| crystal | case | functional | remark | result |
|---|---|---|---|---|
| hydroxylated monoclinic HfO₂(1̄11) with terminal and bridging OH densities of 2.3 and 2.3 nm⁻² respectively | band of the antisymmetric Hf-O stretch of O bonded to three Hf and Ru (mixed with the Hf-O stretch of O bonded to two Hf and Ru; the lower in wavenumber of 2 such; 2 modes per cell) at the reacting site after the step O-H* + RuCp2 → O-Ru(C5H5)* + CpH, 1.3 nm² cell | PBEsol | not checked against measurements; the product may have lower forms; rough, from few k-points | in-plane infrared intensity Ix + Iy per cell 51 km/mol |
| α-cristobalite SiO2(101) with 4.9 single silanols per nm² | band of the O-H stretch of OH bonded to Hf (the highest in wavenumber of 3 such; one mode per cell) at the reacting site before the step Hf-O-H* + SiH(NMe2)3 → Hf-O-SiH(NMe2)2* + HNMe2 (earlier: HfCl4 binds at O-H and loses Cl as HCl, then H2O replaces the grafted group's Cl with OH, releasing HCl (three times)), 1.6 nm² cell | r2SCAN+rVV10 | not checked against measurements | IR intensity per cell with the field normal to the surface 100 km/mol |
| otherwise H-saturated Si(110) surface | band of the Si-H stretch of SiH bonded to three Si (2 modes per cell) beside the reacting site before the step Ge2H6(g) → GeH3* + GeH3* (at two bonded surface atoms (bare Ge and bare Ge)), 1.3 nm² cell | PBEsol | not checked against measurements | IR intensity per cell with the field normal to the surface 16 km/mol |
| clean (111) surface of aluminum | band of the antisymmetric Al-N stretch of N bonded to two Al and two C (mixed with the skeletal bend at N bonded to two Al and two C; one mode per cell) at the reacting site after the step SiMe3* → SiMe2* + Me* (earlier: SiMe3(NMe2) dissociates at its bond to NMe2), 1.1 nm² cell | r2SCAN+rVV10 | not checked against measurements; the product may have lower forms | IR intensity per cell with the field normal to the surface 0.5 km/mol |
| (101̄0) face of AlN whose topmost Al atoms each carry one NH₂ and whose topmost N atoms each carry one H | band of the antisymmetric N-H stretch of hydrogen-bonded NH2 bonded to Al (one mode per cell) at the reacting site before the step N-H* + N-Hf(NH2)3* → (N)2Hf(NH2)2* + NH3 (earlier: HfCl4 binds at N-H and loses Cl as HCl, then NH3 replaces the grafted group's Cl with NH2, releasing HCl (three times)), 0.9 nm² cell | rev-vdW-DF2 | not checked against measurements | IR intensity per cell with the field normal to the surface 0.2 km/mol |
| a-InGaZnO₄ (6.9 OH/nm²) | band of the bend of OH bonded to Ga and In (the higher in wavenumber of 2 such; one mode per cell) at the reacting site after the step O-H* + O-MoO2Cl* → (O)2MoO2* + HCl (earlier: MoO2Cl2 binds at O-H and loses Cl as HCl), 1.2 nm² cell | PBEsol | not checked against measurements; one small patch, and a learned potential made the glass; the product may have lower forms | IR intensity per cell with the field normal to the surface 1.3 km/mol |
| amorphous Si₃N₄ surface terminated with 4.3 NH₂ and 4.3 NH groups per nm² | band of the Si-N stretch of NH2 bonded to Si (mixed with the motion of the slab's own bonds; 4 modes per cell) at the reacting site before the step N-H* + HfCl4 → N-HfCl3* + HCl, 1.2 nm² cell | r2SCAN+rVV10 | not checked against measurements; one small patch, and a learned potential made the glass | IR intensity per cell with the field normal to the surface 46 km/mol |
| Ru(0001), with a quarter layer of O in hcp hollows (2×2) | band of the Hf-Cl stretch of Cl bonded to Hf (one mode per cell) at the reacting site after the step HfCl4 → HfCl3* + Cl*, 1.0 nm² cell | PBEsol | not checked against measurements; the product may have lower forms | IR intensity per cell with the field normal to the surface 40 km/mol |
| clean (110) surface of molybdenum | band of the in-plane vibration of H bonded to three Mo (the higher in wavenumber of 2 such; one mode per cell) at the reacting site before the step NMe2* + H* → HNMe2 (earlier: HNMe2 dissociates at a bond to H), 1.1 nm² cell | PBEsol | not checked against measurements | IR intensity per cell with the field normal to the surface 0.0 km/mol |